First-principles data

amorphous Hf67Si27Zr6 oxide by r2SCAN+rVV10 (remark: a learned potential made the glass; this method failed its lab check; its conductivities tend to be low) → Allen-Feldman thermal conductivity (100 K) 0.341 W/(m K), Allen-Feldman thermal conductivity (150 K) 0.463 W/(m K), Allen-Feldman thermal conductivity (200 K) 0.558 W/(m K), Allen-Feldman thermal conductivity (250 K) 0.628 W/(m K), Allen-Feldman thermal conductivity (400 K) 0.749 W/(m K), Allen-Feldman thermal conductivity (500 K) 0.789 W/(m K)
a-Hf–Si–N–O (18.2 at.% Hf, 18.2 at.% Si, 18.2 at.% N and 45.5 at.% O), O_N, site-averaged by HSE06 (remark: this method failed its lab check in oxides; a learned potential made the glass; the carrier often lies away from the defect) → transition level above valence band (+1/0) 3.57 eV, transition level below conduction band (+1/0) 0.82 eV, transition level above valence band (0/-1) 3.64 eV, transition level below conduction band (0/-1) 0.74 eV